DFT results

Within HSE06 on r²SCAN geometries, an O atom (bonded to 1 In and 2 Ga at 1.85 to 2.20 Å) in amorphous In-Ga oxide (In:Ga = 1:5) (defect-free, quenched sample 7) (remark: such values missed their lab check; a learned potential made the glass) is found to have a ¹⁷O quadrupole coupling C_Q (eQV_zz/h) of 4.70 MHz.
Within LAK on r²SCAN geometries, an O atom (bonded to 1 In and 2 Ga; 3.76 Å from the defect) at interstitial H (charge -1; as a hydroxyl; nearest metals In at 2.5 Å, Ga at 2.7 Å, In at 2.8 Å, In at 2.8 Å and In at 3.1 Å) in amorphous In-Ga oxide (In:Ga = 3:1) (remark: such values missed their lab check; a learned potential made the glass; metals trap two of the electrons, and in HSE06 such forms are almost never as stable as charge +1) is found to have a ¹⁷O quadrupole coupling C_Q (eQV_zz/h) of 4.39 MHz.
An O atom (bonded to 1 In, 1 Ga and 2 Zn at 1.96 to 2.13 Å) in a-In–Ga–Zn–O with cation ratio In:Ga:Zn = 1:3:6 (pristine, quenched model 5) was studied in DFT-r2SCAN (remark: such values missed their lab check; a learned potential made the glass), where its ¹⁷O quadrupole coupling C_Q (eQV_zz/h) equals 2.19 MHz and its electric-field-gradient (EFG) asymmetry η equals 0.60.
An O atom (bonded to 2 In and 2 Ga; 2.99 Å from the defect) at interstitial H (charge -1; as H on metal; nearest metals Ga at 1.8 Å, In at 1.9 Å, Ga at 2.5 Å, Ga at 2.9 Å and Ga at 3.1 Å) in amorphous In-Ga oxide (In:Ga = 2:1) was studied in HSE06 on r²SCAN geometries (remark: such values missed their lab check; a learned potential made the glass; usually not the lowest form at this charge; the sign means little, as η is near 1), where its ¹⁷O quadrupole coupling C_Q (eQV_zz/h) equals -1.31 MHz.
An O atom (bonded to 2 In and 1 Zn at 1.87 to 2.08 Å) in a-In–Ga–Zn–O with cation ratio In:Ga:Zn = 2:1:2 (pristine, quenched model 6) was studied in HSE06 on r²SCAN geometries (remark: such values missed their lab check; a learned potential made the glass), where its ¹⁷O quadrupole coupling C_Q (eQV_zz/h) equals 4.76 MHz.
Within HSE06 on r²SCAN geometries, an O atom (bonded to 2 In and 2 Ga at 1.90 to 2.36 Å) in amorphous In-Ga oxide (In:Ga = 1:2) (defect-free, quenched sample 6) (remark: such values missed their lab check; a learned potential made the glass) is found to have a ¹⁷O quadrupole coupling C_Q (eQV_zz/h) of 2.08 MHz.
Within HSE06 on r²SCAN geometries, an O atom (bonded to 2 In and 2 Zn at 1.96 to 2.35 Å) in a-In–Ga–Zn–O with cation ratio In:Ga:Zn = 5:1:6 (pristine, quenched model 5) (remark: such values missed their lab check; a learned potential made the glass) is found to have a ¹⁷O quadrupole coupling C_Q (eQV_zz/h) of 2.64 MHz.
An O atom (bonded to 3 In and 1 Zn; 3.69 Å from the defect) at an O vacancy (charge +2; the missing O was bonded to 3 In; nearest metals In at 2.0 Å, In at 2.3 Å, Zn at 3.3 Å, In at 3.3 Å and In at 3.6 Å) in amorphous In-Zn oxide (In:Zn = 2:1) was studied in HSE06 on r²SCAN geometries (remark: such values missed their lab check; a learned potential made the glass; the structure isn't a minimum in HSE06; includes a lasting rearrangement of the glass), where its ¹⁷O quadrupole coupling C_Q (eQV_zz/h) equals -2.42 MHz.